{"compound": "AlHI2 on the (110) surface of molybdenum", "method": "rev-vdW-DF2", "remark": "a bond is so stretched that an adsorbate may be little more than its pieces; some starts fell apart, so it may be short-lived", "shortest Al–Mo bond length between adsorbate and surface [angstrom]": 2.67, "shortest I–Mo bond length between adsorbate and surface [angstrom]": 2.79, "d(Al–H) in the adsorbate [angstrom]": 1.59, "d(Al–I) in the adsorbate [angstrom]": 3.10}